Simulation summary

Mg3AgGa2Al3 (P-62m) | r²SCAN | volume per atom: 18.3 Å^3/atom
RbKSeS (P3m1), on the lattice of CsKSeS | WC | calculated direct band gap: 1.216 eV
LaYRu₂Si₂ (P4mm, #99) | PET-OMat-S (machine-learned potential) | bulk modulus: 73 GPa
LaPdAs (Cmcm) | PET-OMat-S (machine-learned potential) | volume per atom: 22.6 Å^3/atom